Computed values

crystal  space group  system  experiment  method  E$_{vac}$ − E$_{VBM}$ [eV]
TiO2(B)  C2/m  (010) surface, ending in TiO2 over TiO2, from the bulk band edges  TiO2 (anatase, I41/amd): ionisation energy = 7.3 eV (valence band maximum relative to vacuum)  HSE06  8.33
(012) K$_{2}$(OH)Br surface  No. 11  H (out of KHBr) termination above O, K, KBr (out of KHBr) and KHBr, from the bulk band edges  -  HSE06  6.06
berthierite (FeSb2S4)  Pnma  (102) surface, ending in Sb over S, from the bulk band edges  -  HSE06  5.58
(001) Ag$_{3}$CuIn$_{4}$Te$_{8}$ surface  No. 81  half a layer of Te termination above AgIn, 2 Te and CuIn, from the bulk band edges  -  HSE06  4.83